Compound	Space group	System	Method	Remark	Result
TiV3O8	P2/m, no. 10	-	r2SCAN+rVV10	doubtful: it includes the strain energy of another functional's geometry	energy of formation -2.85 eV per atom
Li4Rh2HgSi	R3m, no. 160	Ge substituting for Si (Ge_Si), on 1 of 4 sublattice sites	LDA	-	lattice constant a 4.175 Å; lattice constant c 20.87 Å; mean distance from the doped site to its 8 nearest neighbours 2.522 Å; change in volume per atom 0.731 %
GaAlNP	P3m1, no. 156	-	PET-OMat-S+D3(BJ) (machine-learned potential)	-	volume 15.5 Å³ per atom
YNi2B2C (100)	I4/mmm, no. 139	film thickness 3.5 Å	RPBE	doubtful: it includes the strain energy of another functional's geometry	surface energy 1.89 J/m²
HfPtSi (001)	Pnma, no. 62	film thickness 11.3 Å	PBEsol	-	work function 4.21 eV
ZrBeSi	Cmcm, no. 63	neutral vacant Si site (Va_Si), +0.75% biaxial strain in the (10-10) plane of the ordered structure, 24-atom supercell, referenced to the pure elements	SCAN	doubtful: it includes the strain energy of another functional's geometry	defect formation energy 3.72 eV
Ga2NAs (11-20)	P3m1, no. 156	film thickness 3.6 Å	PBEsol	-	electron affinity 3.29 eV
AgCuAl	P3m1, no. 156	neutral vacant Cu site (Va_Cu), 27-atom supercell, elemental reference states	optB88-vdW	-	defect formation energy 0.74 eV